Computed values

At the HSE level, monoclinic Zn₃Hg₅S₈ in Pm shows a mean distance from the Hg site to its 4 nearest neighbours of 2.553 Å.
According to r²SCAN, monoclinic Hg₆S₅Te in C2 has a mean distance from the Hg site to its 4 nearest neighbours of 2.616 Å.
According to GGA-PBEsol, monoclinic Cd₄Hg₆TeS₃Se₆ in Pm has a mean distance from the Hg site to its 4 nearest neighbours of 2.648 Å.
According to r²SCAN, monoclinic Cd₃Hg₄SSe₆ in Cm has a mean distance from the Hg site to its 4 nearest neighbours of 2.667 Å.
According to r²SCAN, monoclinic Hg₅ZnS₄TeSe in Pm has a mean distance from the Hg site to its 4 nearest neighbours of 2.626 Å.